Simulation summary

* VP2 in P6/mmm: SCAN theoretical bandgap energy 0.0 eV
* NaInO2 (sodium indate) in I-42d: r2SCAN+D3(BJ) (remark: doubtful: it relaxed to a cell whose proportions differ from the given one's by over 8%) static relative permittivity 8
* Y3TaSe7 in Cmcm: HSE06 (remark: doubtful) average electron effective mass 0.48 m0
* magnesium mercury telluride MgHg2Te3 in Cm: r²SCAN atomic volume 35 Å³/atom
* Zn3CdS2Se2 in Amm2: DD-PBE0 theoretical bandgap energy 2.3 eV
* intermetallic Ca2Al2In in Immm: HSEsol theoretical bandgap energy 0.0 eV
* RbTaOI2Br2 in C2: LDA atomic volume 29 Å³/atom
* ScAg2GaS4 in I-4: MS-B86bl E_f -0.7 eV per atom
* AgBrCl in P21/m: vdW-DF3-opt2 (remark: doubtful: it includes the strain energy of another functional's geometry) E_f -0.5 eV per atom
* In2B4As3Bi3 in P3m1, at the lattice parameters of In2B4As3Sb3: r²SCAN (remark: without LO-TO splitting) highest-frequency Γ mode without LO–TO splitting 666 1/cm
* full-Heusler Fe2TiGe: PBEsol E_f -0.6 eV per atom
* CrB-type YGe in Cmcm: r2SCAN+SOC atomic volume 23 Å³/atom
* intermetallic Mg2CoSn in P63/mmc, -2% [11-20] uniaxial strain: PBEsol wavenumber of the lowest-lying optical phonon at the Brillouin zone centre (negative if imaginary) 82.38 1/cm
* zinc nickel silicide ZnNi2Si2 in I4/mmm: SCAN (remark: doubtful: it includes the strain energy of another functional's geometry) E_f -0.1 eV per atom
* lutetium potassium oxide LuKO2 in R-3m: r²SCAN atomic volume 18 Å³/atom
* intermetallic FeCo3Sn8 in P422: PET-OMat-S (machine-learned potential) shear sound speed (polycrystalline) 2.372 km s⁻¹, Debye temperature (elastic) 295.2 K
* zinc hafnium titanium oxide Zn2HfTiO6 in R3: r2SCAN+rVV10 hole effective mass (harmonic mean over directions) 2.296 m0
* niobium vanadium carbide Nb2VC3 in P4/mmm: r²SCAN atomic volume 11 Å³/atom
* silver gallium aluminum sulfide Ag2GaAlS4 in I-4: LDA Debye temperature (elastic) 277.4 K
* intermetallic Sc3RuLiAg in I4/mmm: r²SCAN crystal density 5.161 g/cc, mean nearest-neighbor separation 2.846 Å, lattice constant a 4.630 Å, lattice parameter c 21.06 Å, mean separation ⟨d⟩ between silver and its 14 closest neighbors 3.151 Å, mean separation ⟨d⟩ between lithium and its 14 closest neighbors 3.141 Å
* InGa2Al2As5 in I-4m2, +1.5% uniaxial strain along [110]: HSE06 theoretical bandgap energy 1.4 eV
* scandium niobium boride Sc2NbB6 in P6/mmm: LDA wavenumber of the lowest-lying optical phonon at the Brillouin zone centre (negative if imaginary) 283.8 1/cm
* Ru2La2SiGe in Imma: vdW-DF3-opt2 D(E) averaged from about 0.4 eV below to about 0.4 eV above E_F 0.706 states/eV per atom, LaRuGe–LaRuSi mixing energy (P4/nmm endmembers as reference) -0.287 meV per atom
* Zn3Se2Te in C222: M11-L average electron effective mass 0.13 m0